First-principles data

Formula; Case; Functional; Remark; Insertion energy of the intact molecule from the gas phase to a site beside the bond in the empty glass [eV]
Si₂₇C₁₈O₄₅H₅₄ supercell representing low-k OSG (SiCOH) with 2 terminal methyls per 3 Si; reaction Si-O + H2S → Si-SH + H-O of one molecule with one Si-O bond, single typical site: bond length 1.62 Å, Si under attack with 4 O neighbors, departing O with 2 Si neighbors and a bond angle of 139°; PBE0-D3(BJ) on r2SCAN+rVV10 geometries; "not checked against measurements; the glass is a bond-switching model"; -0.42
hydrogenated amorphous silicon carbonitride (SiCN:H) with 39% H (modelled as Si36N22C28H54); reaction Si-CH3 + H2 → Si-H + CH4 of one molecule with one Si-CH3 bond, at one 1.88 Å bond picked as typical, with the attacked Si bonded to 4 C, and the leaving C to 3 H and 1 Si at angles of 107°, 113° and 115° to the bond; r2SCAN on r2SCAN+rVV10 geometries; "not checked against measurements; the glass is a bond-switching model"; -0.03
hydrogenated amorphous silicon carbide (SiC:H) with 42% H (modelled as Si40C44H60); reaction Si-H + NH3 → Si-NH2 + H2 of one molecule with one Si-H bond, at one 1.49 Å bond picked as typical, with the attacked Si bonded to 1 H, 2 C and 1 Si, and the leaving H to 1 Si; rev-vdW-DF2 on r2SCAN+rVV10 geometries; "not checked against measurements; the glass is a bond-switching model"; -0.04
methylated silica glass (SiCOH) with three Si atoms per methyl group (simulation cell Si₃₀C₁₀O₅₅H₃₀); reaction Si-O + HCl → Si-Cl + H-O of one molecule with one Si-O bond, at one 1.63 Å bond in a bridge with Si–O–Si angle 151°, chosen for an energetically low product, nearest neighbours 3 O and 1 C for the attacked Si and 2 Si for the leaving O; r2SCAN+rVV10; "not checked against measurements; the glass is a bond-switching model"; -0.12
fluorinated silica glass (SiOF) at 7 at.% F (simulated as Si₃₆F₈O₆₈); reaction Si-O + HCl → Si-Cl + H-O of one molecule with one Si-O bond, one site chosen for a low-lying TS, d(Si–O) = 1.63 Å, ∠Si–O–Si = 132°, 4 O on the attacked Si, 2 Si on the leaving O; rev-vdW-DF2 on r2SCAN+rVV10 geometries; "not checked against measurements; the glass is a bond-switching model"; -0.44
borophosphosilicate glass (Si₂₈B₆P₄O₇₅, B:P:Si = 3:2:14); reaction Si-O + HF → Si-F + H-O of one molecule with one Si-O bond, one site selected for a low-lying product, d(Si–O) = 1.61 Å, ∠Si–O–B = 130°, attacked Si with 4 O neighbors, leaving O with 1 B and 1 Si; r2SCAN on r2SCAN+rVV10 geometries; "not checked against measurements; the glass is a bond-switching model"; -0.17
amorphous SiOₓ with x = 1.5 (modelled as Si44O66); reaction Si-O + H2O → Si-OH + H-O of one molecule with one Si-O bond, at one 1.63 Å bond picked as typical, with the attacked Si bonded to 4 O, and the leaving O to 2 Si at an angle of 156° to the bond; r2SCAN+rVV10; "not checked against measurements; the glass is a bond-switching model"; -0.47
H-containing amorphous SiBCN (8 at.% H, simulated as Si₂₈B₂₄N₅₄C₈H₁₀); reaction B-N + NH3 → B-NH2 + H-N of one molecule with one B-N bond, for one 1.45 Å bond taken as typical, between an attacked B with 2 N and 1 C nearest neighbours and a leaving N with 1 B and 2 Si at 104° and 116° to the bond; PBE0-D3(BJ) on r2SCAN+rVV10 geometries; "not checked against measurements; the glass is a bond-switching model; other bonds change too; this glass's gap and easiest reactions may be those of defects"; -1.37
a-SiO₂; reaction Si-O + HCl → Si-Cl + H-O of one molecule with one Si-O bond, one site chosen for a low-lying TS, d(Si–O) = 1.63 Å, ∠Si–O–Si = 122°, 4 O on the attacked Si, 2 Si on the leaving O; rev-vdW-DF2 on r2SCAN+rVV10 geometries; "not checked against measurements; a learned potential made the glass"; -0.46